1. cubic AgBiBr6Cs2, uniaxial ε_[111] = -2.25%, ε⊥ = 0: GLLB-SC harmonic mean of the directional hole effective masses 0.380 m_0